S substituting for one Si atom at a depth of 5.3 Å in Si-terminated ZrSi2(021), lattice constants c < a < b; BEEF-vdW on rescaled rev-vdW-DF2 geometries (remark: the same calculation in rev-vdW-DF2 missed its lab check on pure metals); substitutional formation energy E_f (μ_S from gaseous H2S minus H2, μ_Si from bulk solid Si) 0.16 eV